DFT results

NaBiCl4, nanosheet
functional: PBEsol+D3
electron affinity: 4.7 eV